First-principles data

We ran r2SCAN+rVV10 on a shorted FeCAP made of (111)-oriented Pca21 HfO2 and Ru(0001) electrodes (6 cation planes thick, hcp Ru strained to fit the film, abrupt single-domain model, polarization counted from cubic fluorite, with 1/2 O removed and 1/2 F added for each outermost cation at its top interface, polarized toward the top interface, at the interface that the polarization points away from) (remark: not checked against measurements) and found that its N_contacts/A for O(film)–Ru(electrode) is 11.1 per nm², its closest O(film)···Ru(electrode) contact is 1.98 Å, its mean interfacial bond length between film O and electrode Ru is 2.21 Å, its N_contacts/A for Hf(film)–Ru(electrode) is 33.4 per nm², its closest Hf(film)···Ru(electrode) contact is 2.97 Å and its mean interfacial bond length between film Hf and electrode Ru is 3.44 Å.